compound & system & functional & remark & result \\
\hline
clean Ir(111) & C atom (in C2H5N; bonded to 3 H and N) of the adsorbed product of the step NMe2* → MeN=CH2* + H* (earlier: NMe2 is adsorbed alone), surface coverage 0.98 nm⁻² & PBEsol ΔSCF on r²SCAN+rVV10 geometries & not checked against measurements; the product may have lower forms & core-level C 1s binding-energy shift (relative to C bonded to 3 H and N in gaseous HNMe2, after adding the adsorbate-free surface's work function) -0.85 eV \\
O(2×2)/Ru(0001) surface with hcp-site O at 1/4 ML coverage & C atom (in C9H15Pt; bonded to H, 2 C and Pt; one of 4 alike) of the adsorbed product of the step Pt(MeCp)Me3 → C9H15Pt* + H* (Pt(MeCp)Me3 dissociates at a C-H bond of the ring's methyl), surface coverage 0.99 nm⁻² & RPBE ΔSCF on r²SCAN+rVV10 geometries & not checked against measurements; the product may have lower forms & core-level C 1s binding-energy shift (relative to C bonded to H, 2 C and Pt in gaseous Pt(MeCp)Me3, C-C 1.43 Å, C-Pt 2.33 Å, after adding the adsorbate-free surface's work function) -0.34 eV \\